Computed values

cubic AlP (110), thickness t = 7.7 Å by DFT-LDA => mean distance to the nearest neighbour 2.320 Å, distance between the film's outermost nuclei 6.157 Å, shortest distance between two atoms 2.311 Å
Si1 Sn1 Te1 (space group P4/nmm), atomically thin sheet, number of layers: 2 by rVV10 => mean distance to the nearest neighbour 2.961 Å, height between the outermost atoms 18.85 Å, mean spacing of the layers 10.88 Å
Bi2Te3-type In$_2$Te$_3$ (space group R$\bar{3}$m), atomically thin sheet, number of layers: 2 by PBE+D3(BJ) => mean distance to the nearest neighbour 2.936 Å, height between the outermost atoms 16.31 Å, mean spacing of the layers 9.395 Å
Li2 Si3 Zn1 (11$\bar{2}$0) (space group P3m1), thickness t = 6.1 Å by GGA-PBE => mean distance to the nearest neighbour 2.502 Å, distance between the film's outermost nuclei 4.463 Å, shortest distance between two atoms 2.339 Å
CdSnP2 (space group R3m), (11-20) surface, 6.3 Å film by GGA-PBE => mean distance to the nearest neighbour 2.505 Å, distance between the film's outermost nuclei 4.884 Å, shortest distance between two atoms 2.436 Å
C1 Zr1, (110) thin film, ca. 8 Å thick, outermost zirconium exchanged for hafnium by GGA-PBEsol => mean distance to the nearest neighbour 2.244 Å, height between the outermost atoms 6.468 Å, distance from a replaced site to the nearest atom of the rest of the film 2.172 Å
In3P2As (space group Imm2), (010) surface, 19.2 Å film by GGA-PBE => mean distance to the nearest neighbour 2.581 Å, distance between the film's outermost nuclei 17.52 Å, shortest distance between two atoms 2.546 Å
L21 FeCo$_2$Ge (110), thickness t = 8.1 Å by GGA-PBE => mean distance to the nearest neighbour 2.423 Å, distance between the film's outermost nuclei 6.397 Å, shortest distance between two atoms 2.377 Å
Ag1 Hf1 Ti1 (100) (space group I4mm), thickness t = 7.7 Å by GGA-PBEsol => mean distance to the nearest neighbour 2.793 Å, distance between the film's outermost nuclei 6.131 Å, shortest distance between two atoms 2.752 Å
Ag2 Ba1 S4 Sn1 (001) (space group I222), thickness t = 12.5 Å by GGA-PBE => mean distance to the nearest neighbour 2.541 Å, distance between the film's outermost nuclei 11.18 Å, shortest distance between two atoms 2.387 Å
zinc blende InP (110) (space group F$\bar{4}$3m), thickness t = 6.2 Å by DFT-LDA => mean distance to the nearest neighbour 2.506 Å, distance between the film's outermost nuclei 4.572 Å, shortest distance between two atoms 2.490 Å
B2 BeNi (110), thickness t = 9.1 Å by r²SCAN => mean distance to the nearest neighbour 2.219 Å, distance between the film's outermost nuclei 7.426 Å, shortest distance between two atoms 2.183 Å